Computed values

| crystal | case | functional | remark | free energy difference at 25 °C between the two points that fix the ωB97M-V barrier (upper minus lower) [kJ mol⁻¹] |
|---|---|---|---|---|
| H3O⁺-mediated In–As bond hydrolysis in In(OH)2(H2O)–AsH2 (InAs cluster model) in aqueous solution | 2 further explicit waters, etchant at 1 mol/L, hydrolysis | B3LYP-D4/C-PCM | this method missed its lab check; the metal has fewer neighbors than in many solids, so may react far more easily than its film; the metal may hold too few waters; ωB97M-V's barriers on metals are below measured ones | 92.5 |
| the aqueous oxidation of the Ge-Ge bond of GeH(GeH3)(SiH3)-GeH3 (a cluster model of SiGe) by H2O2 | 3 further explicit waters, etchant at 1 mol/L, one-step oxidation | B3LYP-D4/C-PCM | this method missed its lab check; ωB97M-V's barriers for Ge and SiGe are far above those from measured etch rates | 165.4 |
| breaking of the Sn-O bond by H3PO4(aq) in tin silicate modeled as the cluster SnF3-OSi(OH)3 | 3 further explicit waters, etchant at 1 mol/L, a path on which the metal first binds the new group | B3LYP-D4/C-PCM | this method missed its lab check; the metal has fewer neighbors than in many solids, so may react far more easily than its film; the metal may hold too few waters; ωB97M-V's barriers on metals are below measured ones; forms with a further bridge, which can be much lower, were left out | 71.1 |
| H3O⁺-mediated Si–O bond hydrolysis in Si(OSiH3)F2–OSiH3 (SiO2 cluster model) in aqueous solution | no further explicit waters, etchant at 1 mol/L, associative path | B3LYP-D4/C-PCM | this method missed its lab check; with so few waters the barrier may be far off | 107.0 |